First-principles data

amorphous Ta2O5, reaction Ta-O + HBr → Ta-Br + H-O of one molecule with one Ta-O bond, at one 1.89 Å bond picked for a low transition state, with the attacked Ta bonded to 5 O, and the leaving O to 2 Ta at an angle of 160° to the bond | r²SCAN on r²SCAN+rVV10 geometries (remark: the same calculation in r2SCAN+rVV10 missed its lab check on reaction energies; a learned potential made the glass; the search is unsure in glasses with a metal; the molecule splits at another bond first; the attacked bond doesn't fully break) | energy change on reaction, starting from the free gas and the gas-free glass (negative when favoured): 0.61 eV
Co(0001) with 1.2 F per nm² on its terrace, etch step *Co + *F → CoF(g) (the Co is an adatom, and takes F from the terrace), 0.84 nm² cell | rev-vdW-DF2//r²SCAN+rVV10 (remark: not checked against measurements) | reaction energy with the adsorbed products as the final state: 0.00 eV
diamond(100)-2×1 with two H per surface dimer, one on each atom, etch step (*C)2(*CH)CH + Cl(g) → (*C)2(*CH)C• + HCl(g) (Cl• taking H), 1.01 nm² cell | HSE06-D3(BJ)//r²SCAN+rVV10 with a ωB97M-V cluster correction (remark: not checked against measurements; without the halogen atom's spin-orbit coupling) | reaction energy at infinite separation of both reactants and products: 0.19 eV
the reaction CpH* → (Cp)* + H* on Al-terminated NiAl(100) | r²SCAN+rVV10//rev-vdW-DF2 (remark: not checked against measurements) | reaction energy with each species adsorbed separately: -0.19 eV
reaction AlCpI2* → AlCpI* + I* on Al/Cu-terminated η2-CuAl(001) (axes b < c < a) | optB88-vdW//rev-vdW-DF2 (remark: this method puts whole depositions too far uphill; an adsorbate's ring lies on the surface, and has nearly left its metal; an adsorbate has partly split) | reaction energy with each species adsorbed separately: 0.42 eV
formation of MoN(PF3)* and H* from Mo(NH)(PF3)* on the Mo/N-terminated β-Mo2N(001) slab | r²SCAN+rVV10//rev-vdW-DF2 (remark: this method puts whole depositions too far uphill; a ligand is bound by another atom than usual) | reaction energy with each species adsorbed separately: 0.39 eV
elementary step CH2CC* → CHCC* + H* at the Si/Ti-terminated (0001) surface of Ti5Si3 | r²SCAN+rVV10//rev-vdW-DF2 (remark: not checked against measurements; run without spin, with rev-vdW-DF2's change with spin added; the program warned about an electronic state) | reaction energy with each species adsorbed separately: -1.26 eV
reaction Rh(C2H4)2(Cp)* → Rh(cyclo[CCHCHCHCH])(C2H4)2* + H* on Rh(100) | rev-vdW-DF2 (remark: this method puts whole depositions too far uphill; an adsorbate's ring lies on the surface, and has nearly left its metal) | reaction energy with each species adsorbed separately: -0.63 eV
MoO2I2* + BH2* → MoO2I* + BH2I* on Mo(111) | optB88-vdW//rev-vdW-DF2 (remark: this method puts whole depositions too far uphill; a bond is so stretched that an adsorbate may be little more than its pieces; a pose with a barely broken bond is lower) | reaction energy with each species adsorbed separately: 3.48 eV
CH3OH* → CH3O* + H* on Ru(0001) already carrying 5.9 × 10¹⁴ CO/cm², 1.02 nm² cell | optB88-vdW//rev-vdW-DF2 (remark: not checked against measurements) | reaction energy with each species adsorbed separately: -0.41 eV
the reaction RuHCl3* + H* → RuCl3* + H2* on Al/Ru-terminated RuAl(110) | RPBE//rev-vdW-DF2 (remark: this method puts whole depositions too far uphill) | reaction energy with each species adsorbed separately: 0.74 eV
bond scission in Ta(CH3OH)(CH3O)(NH2)* to give Ta(CH3O)(NH2)* and CH3OH* on the N-terminated ε-TaN(10-11) slab | RPBE//rev-vdW-DF2 (remark: this method puts whole depositions too far uphill) | reaction energy with each species adsorbed separately: -0.48 eV
surface reaction SiCl2N(CH3)2(ads) → SiClN(CH3)2(ads) + Cl(ads) on ScSi(010) with mixed Sc/Si termination (c < a < b) | RPBE//rev-vdW-DF2 (remark: not checked against measurements) | reaction energy with each species adsorbed separately: -0.61 eV
elementary step CH3CHNCH3* → CH3CNCH3* + H* at the Co/Si-terminated (110) surface of CoSi2 | r²SCAN+rVV10//rev-vdW-DF2 (remark: not checked against measurements) | reaction energy with each species adsorbed separately: -0.23 eV
Cl-terminated Si0.5Ge0.5(100)-(2×1) with one Cl per dimer atom, etch step (*Si)2GeCl2 → the surface without it + GeCl2(g) (GeCl2 leaving; once the site has reacted with 1 HCl), at the Ge that starts bonded to Cl at 2.17, Cl at 2.19, Si at 2.41 and Si at 2.43 Å, whose 2.43 Å bond breaks, whose 2.41 Å bond breaks, 1.22 nm² cell | r²SCAN+rVV10 (remark: not checked against measurements; includes the strain of a crowded layer; one random arrangement of the alloy) | ΔE (adsorbed products, before desorption): 1.56 eV
cyclo[CH2CH2CH2CH2CH](a) → cyclo[CH2CH2CH2CHCH](a) + H(a) step on a Mo5Si3(110) slab with Si termination | r²SCAN+rVV10//rev-vdW-DF2 (remark: not checked against measurements) | reaction energy with each species adsorbed separately: -0.65 eV
reaction Al(dmap)I* → Al(dmap)* + I* on Al-terminated Ni2Al3(10-11), dmap: 1-dimethylamino-2-propoxide | optB88-vdW//rev-vdW-DF2 (remark: this method puts whole depositions too far uphill) | reaction energy with each species adsorbed separately: -0.03 eV
amorphous sp²-bonded BN, reaction B-N + H2S → B-SH + H-N of one molecule with one B-N bond, at one 1.42 Å bond picked as typical, with the attacked B bonded to 3 N, and the leaving N to 3 B at angles of 102° and 115° to the bond | PBE0-D3(BJ) on r²SCAN+rVV10 geometries (remark: the same calculation in r2SCAN+rVV10 missed its lab check on reaction energies; the glass is a bond-switching model; the attacked bond doesn't fully break) | energy change on reaction, starting from the free gas and the gas-free glass (negative when favoured): 0.55 eV
ZrF4(-111) in the β phase, ligand transfer F* + Zn(C2H5)2 → C2H5* + ZnF(C2H5), which hands C2H5 to a top Zr atom (originally bonded to 6 F), 1.80 nm² cell | rev-vdW-DF2//r²SCAN+rVV10 (remark: not checked against measurements; the product has a lower form) | reaction energy at infinite separation of both reactants and products: 1.79 eV | energy of the desorbed gaseous product relative to its adsorbed state: 1.76 eV
otherwise uncovered AlAs(110), reaction Cl* + H* → HCl(g) (recombinative desorption) at two bonded surface atoms (Al-Cl and As-H), 1.36 nm² cell | rev-vdW-DF2//r²SCAN+rVV10 (remark: not checked against measurements) | E(separated products) − E(initial state): 1.66 eV | ΔE to the adsorbed products (before desorption): 1.30 eV | energy change on desorption of the product molecule (adsorbed → gas): 0.37 eV
the reaction Al(CH3)3F* + ZrF3* → Al(CH3)2F* + Zr(CH3)F3* on Al-terminated D023-ZrAl3(110) | rev-vdW-DF2 (remark: this method puts whole depositions too far uphill) | reaction energy with each species adsorbed separately: -1.09 eV
otherwise clean GaN(10-10), reaction GaCl2* + H* → GaCl* + HCl(g) (elimination from an adsorbed fragment; the group's Cl leaves with the other site's H) at two bonded surface atoms (Ga-H and N-GaCl2), 1.32 nm² cell | r²SCAN+rVV10 (remark: not checked against measurements; the surface rearranged as it relaxed) | net reaction energy to the desorbed, separated products: 1.68 eV
reaction AlH(acac)* → Al(acac)* + H* on Al/Cu-terminated θ-CuAl2(101), acac: acetylacetonate | RPBE//rev-vdW-DF2 (remark: this method puts whole depositions too far uphill) | reaction energy with each species adsorbed separately: 0.11 eV
adsorbate-free anatase TiO2(001), etch step COF2(g) → COF (on 1 O and 1 Ti) + F (on 1 Ti) (COF2 breaking its C-F bond), 1.28 nm² cell | HSE06-D3(BJ)//r²SCAN+rVV10 (remark: not checked against measurements; the surface is metastable, as it has a lower form) | reaction energy relative to the separated reactants: -2.95 eV
WO3 glass, reaction W-O + NH3 → W-NH2 + H-O of one molecule with one W-O bond, lowest found in a search over such bonds | PBE0-D3(BJ) on r²SCAN+rVV10 geometries (remark: the same calculation in r2SCAN+rVV10 missed its lab check on reaction energies; a learned potential made the glass; its cells are open ones, with large voids; the search is unsure in glasses with a metal) | energy change on reaction, starting from the free gas and the gas-free glass (negative when favoured): -0.96 eV
Si3N4 (amorphous, surface NH2: 4.3 nm⁻², surface NH: 4.3 nm⁻²), etch step (*N)3Si(OH) + H2O(g) + H2O(g) → (*N)2Si(OH)2 + *NH + H2O(g) (H2O breaking the Si-N back bond, with a second H2O as the proton's relay), at the Si that starts bonded to O at 1.65, N at 1.73, N at 1.78 and N at 1.79 Å, whose 1.78 Å bond breaks, 1.16 nm² cell | RPBE//r²SCAN+rVV10 (remark: not checked against measurements; its edge-sharing tetrahedra may be unusually reactive; one patch of a glass that a learned potential made; one site of one small amorphous model; the surface is metastable, as it has a lower form) | energy of reaction for infinitely separated reactants and products: 0.65 eV | reaction energy ΔEr (free reactants to adsorbed products, desorption excluded): 0.45 eV
reaction Hf(CH3O)(MeCp)2* → Hf(CH3O)(MeCp)* + (MeCp)* on Si-terminated HfSi(210) (axes b < c < a) | r²SCAN+rVV10//rev-vdW-DF2 (remark: this method puts whole depositions too far uphill) | reaction energy with each species adsorbed separately: -0.23 eV
α-cristobalite SiO2(101) surface with 4.9 single silanol groups/nm², reaction O-AlMeCl* + H2O → O-AlMe(OH)* + HCl (co-reactant's ligand exchange; following O-H* + AlMe2Cl → O-AlMeCl* + CH4; the grafted Al is bonded to one O and one OH of the surface), 1.63 nm² cell | HSE06-D3(BJ)//r²SCAN+rVV10 (remark: not checked against measurements) | energy of reaction ΔEr (reactants and products both separated): 0.22 eV | energy of reaction with all products still adsorbed, relative to the isolated reactants: -0.07 eV | energy change on desorption of the product molecule (adsorbed → gas): 0.29 eV
(111) surface of germanium with one H atop every top-layer Ge atom, etch step (*Ge)SiBr3 + H(g) → *Ge• + SiHBr3(g) (H• breaking the last Si-Ge back bond, from the Si side), 1.25 nm² cell | rev-vdW-DF2//r²SCAN+rVV10 (remark: not checked against measurements) | reaction energy at infinite separation of both reactants and products: -1.11 eV | energy of the adsorbed products relative to the separated reactants, before desorption: -1.45 eV | energy of the desorbed gaseous product relative to its adsorbed state: 0.35 eV
reaction Ni(tmeda)Cl* → NiCl* + tmeda* on Ni(111), tmeda: tetramethylethylenediamine | r²SCAN+rVV10//rev-vdW-DF2 (remark: this method puts whole depositions too far uphill) | reaction energy with each species adsorbed separately: 0.85 eV
amorphous SiO2 with one OH group per six Si atoms (Si36O75H6 model), reaction Si-O + HBr → Si-Br + H-O of one molecule with one Si-O bond, at one 1.64 Å bond picked for a low transition state, with the attacked Si bonded to 4 O, and the leaving O to 2 Si at an angle of 125° to the bond | r²SCAN+rVV10 (remark: this method missed its lab check on reaction energies; the glass is a bond-switching model) | energy change on reaction, starting from the free gas and the gas-free glass (negative when favoured): 0.28 eV
GeSe2 glass, reaction Ge-Se + HF → Ge-F + H-Se of one molecule with one Ge-Se bond, lowest found in a search over such bonds | r²SCAN+rVV10 (remark: this method missed its lab check on reaction energies; a learned potential made the glass) | energy change on reaction, starting from the free gas and the gas-free glass (negative when favoured): -0.30 eV